Calculated properties

Compound & Symmetry & Method & Remark & Result & experimental value \\
\hline
BaBe13 & Fm-3c & DFT-r2SCAN & - & net magnetic moment μ 0.00 Bohr magnetons per atom & - \\
Y5Bi4Se & R-3m & r2SCAN+rVV10, from the optical spectrum & - & Drude plasma energy ħω_p 2.56 eV & - \\
lanthanum beryllate & C2/c & DFT-r2SCAN & - & density 6.07 g/cm3; decomposition energy (negative if stable) 10 meV atom⁻¹; cohesive energy Ec 6.66 eV per atom & density 6.061 g/cm³ (monoclinic, single crystal) \\
Hf3CuN & Cmcm & DFT-r2SCAN & - & density 12.87 g/cm3; decomposition energy (negative if stable) -40 meV atom⁻¹; cohesive energy Ec 6.50 eV per atom; D(EF) 0.60 per eV per atom & - \\
Rb3GaO3 & C2/m & r2SCANh & without LO-TO splitting & highest optical phonon frequency at Γ 645 cm^-1 & - \\
HoRu2B2(101) surface & Fddd & DFT-r2SCAN & - & electron work function 3.84 eV & - \\
Zn2Zr3O8(10-10) surface & P63mc & DFT-r2SCAN & - & surface energy γ 1.17 J/m² & - \\
Sc5GeS5 & C2/m & DFT-r2SCAN & - & net magnetic moment μ 0.00 Bohr magnetons per atom & - \\
TlMn3S6 & P-3m1 & G₀W₀@PBEsol & - & excited-electron lifetime at 2 eV from one-shot GW on top of PBEsol 2.7 fs; electron IMFP at 2 eV from PBEsol-based G0W0 0.7 nm; electron IMFP at 5 eV from PBEsol-based G0W0 1.4 nm; quasihole lifetime at 2 eV from one-shot GW on top of PBEsol 3.9 fs; PBEsol+G₀W₀ inelastic mean free path (IMFP) of 2 eV holes 1.1 nm; majority-to-minority electron IMFP ratio λ↑/λ↓ at 2 eV from G₀W₀ with a PBEsol starting point 2.86 & - \\
CsRbSnS3 & C2/m & DD-r2SCANH with spin-orbit coupling & - & computed band gap 4.63 eV & - \\
PZT 50/50(211) surface & Fm-3m & DFT-r2SCAN & - & surface energy γ 0.95 J/m² & - \\
Ti4CO5 & C2/m & DFT-PBEsol & - & average volume per atom 10.7 Å³/atom & - \\